DFT results

DFT-r2SCAN run on K2CuP (space group Cmcm) finished: mass per unit volume = 2.76 g/cm3, E_compound − E_competing phases = -28 meV/atom, atomization energy per atom = 2.68 eV atom⁻¹
DFT-r2SCAN run on MnRuSn (space group C2/m) finished: shear modulus G = 57 GPa, Young's modulus = 152 GPa
MPB, on r²SCAN with the gap of HSE06 run on CaSnO3 (space group R-3) finished: min. pitch of two adjacent waveguides operating at 450 nm = 983 nm
r²SCAN, of the electrons alone, at long wavelengths run on LiSi2N3 (space group Cmc21) finished: birefringence magnitude = 0.042, optical index n = 2.005
Boltzmann equation in PET-MAD, on a structure that the potential relaxed and DFT didn't run on GaAlN2 (space group Pmn21), temperature: 300 finished: κC/(κP + κC) at 300 K (phonon BTE, ML potential) = 0.00 %, 4-phonon scattering normalised by total scattering for heat-transporting modes at 300 K (phonon Boltzmann equation, MLFF) = 2.0 %, thermal-conductivity-weighted median phonon mean free path at 300 K from the BTE with a machine-learning interatomic potential = 320.3 nm, phonon thermal conductivity along a at 300 K from the BTE with MLIP force constants = 126.25 W/m·K, κL along b at 300 K (BTE, MLIP) = 83.32 W/m·K, c-axis phonon thermal conductivity κph at T = 300 K (Boltzmann transport equation, MLFF) = 92.71 W/m·K
Boltzmann equation in r²SCAN run on Mg3CdS4 (space group P-43m) finished: proportion of κL due to wave-like phonon tunnelling at 300 K (Boltzmann equation, r2SCAN) = 1.82 %, ratio of κL in the most conductive direction to that in the least conductive at 300 K (Boltzmann transport, r²SCAN) = 1.00, lattice thermal conductivity along the least conductive direction at 300 K (BTE, r2SCAN) = 12.86 W/m·K, mean relative phonon linewidth at 300 K (BTE, r2SCAN) = 0.93 %, directionally averaged lattice thermal conductivity κL at 300 K from the r2SCAN phonon BTE = 12.86 W/m·K
DFT-r2SCAN run on SrTi2As2O (space group P4/mmm) finished: total magnetic moment per atom = 0.00 Bohr magnetons per atom
r²SCAN, with HSE06's ε∞ run on LiMnTiO4 (space group C2/c) finished: max. Gamma-point phonon frequency (incl. LO/TO splitting) = 770 cm⁻¹
DFT-PBEsol run on La5Sn2Bi2 (space group Cmce) finished: formation energy per atom = -0.91 eV atom⁻¹
DFT-r2SCAN run on Th3Ni3Sn4 (space group I-43d) finished: cell volume per atom = 22.5 A^3/atom
r²SCAN, intrinsic part, bands filled at 300 K run on Ca3YPd4 (space group Pm) finished: spin-Hall conductivity (SHC) at the r²SCAN level = 59 ħ/e S/cm
phonons at Γ and the response to a field (r²SCAN+rVV10) run on NaSbI4 (space group P2/c), temperature: 600, bands: hse06, carriers: holes, doping: 19 finished: DC dielectric constant specified in the AMSET settings = 12.8, effective polar optical phonon energy = 18 meV
DFT-r2SCAN run on Sc2Ti2O7(331) (space group Fd-3m) finished: specific surface energy = 0.96 J/m2
DFT-r2SCAN run on Fe6CoGe (space group P4/mmm) finished: mass per unit volume = 8.16 g/cm3, E_compound − E_competing phases = 31 meV/atom, atomization energy per atom = 4.65 eV atom⁻¹, N(EF) = 0.56 per eV per atom
r²SCAN with the coupling to phonons run on TaNbB3 (space group Cmcm) finished: Sommerfeld constant γ from r2SCAN = 4.51 mJ/(mol K²)
evGW0 run on zinc-blende InP (space group F-43m) finished: calculated energy band gap = 1.51 eV; vs measured: band gap 1.34 eV (zincblende, 300 K, direct)